Calculated properties

vdW-DF2 gives SrWF$_6$ [No. 166] a theoretical band gap of 0.00 eV.

PET-OMAD-S (machine-learned potential) predicts that Pb$_4$HgSeTe$_4$ [No. 107] has a volume of 31.3 Å³/atom.